Simulation summary

monoclinic hafnium oxide [P2$_{1}$/c, no. 14], complex formed by Hf-site Ca and Hf-site W, charge -2, spin 1, about C1 symmetry, nucleus: W with 7 O at 1.97 to 2.21 Å, part of the defect and with the most spin / DD-PBE0 on HSE06 geometries (remark: transition-metal guests' couplings missed their lab check; the orbital term is left out, and may be large; the isotropic part lacks core polarization) / axial ¹⁸³W hyperfine coupling b (A∥ = a + 2b) 10.4 MHz